Crystal, System, Method, Remark, Result
O vacancy with added NH near the a-HfO2/a-InGa3Zn2O8 interface, 0.7 angstroms inside the InGa3Zn2O8 (amorphous) from interface 1, hybrid DFT (HSE06), one site in one model; one charge is only metastable; the glass itself may hold the carrier; the passivant doesn't stay bonded at the defect; includes a wider rearrangement of the stack; this method missed its lab check, +5/+4 CTL referenced to the VBM of amorphous InGa3Zn2O8 3.15 eV
N on O's site near the interface of amorphous Al2O3 on amorphous InGa3Zn2O8, "6.3 Å into the amorphous InGa3Zn2O8 from interface 1, at a site bonded to 1 Ga + 2 In + 1 Zn", TASK, one site in one model; a metastable level in HSE06; not converged with the cell's size; the same calculation in HSE06 missed its lab check, +1/0 CTL referenced to the VBM of amorphous InGa3Zn2O8 1.04 eV